formula	functional	remark	result
MgBr2/ZrS2 bilayer	HSE06 with r²SCAN's spin-orbit shift	-	calculated band gap of ZrS2 1.98 eV; calculated band gap of MgBr2 5.90 eV
PtSeTe on ZrS2	HSE06 with r²SCAN's spin-orbit shift	unreliable, as it has next to no gap	calculated band gap of ZrS2 1.98 eV; calculated band gap of PtSeTe 1.13 eV
MgI2/Mo0.5W0.5S2 bilayer	HSE06 with r²SCAN's spin-orbit shift	-	calculated band gap of Mo0.5W0.5S2 2.05 eV; calculated band gap of MgI2 4.25 eV
Mg(OH)2/SnSe bilayer	HSE06 with r²SCAN's spin-orbit shift	-	calculated band gap of SnSe 1.51 eV; calculated band gap of Mg(OH)2 4.69 eV
PtSSe/HfSe2 bilayer	HSE06 with r²SCAN's spin-orbit shift	-	calculated band gap of HfSe2 1.13 eV; calculated band gap of PtSSe 2.11 eV
SrFI/GeH bilayer	HSE06 with r²SCAN's spin-orbit shift	-	calculated band gap of GeH 1.95 eV; calculated band gap of SrFI 5.42 eV
YOI/PtTe2 bilayer	HSE06 with r²SCAN's spin-orbit shift	-	calculated band gap of PtTe2 0.646 eV; calculated band gap of YOI 4.44 eV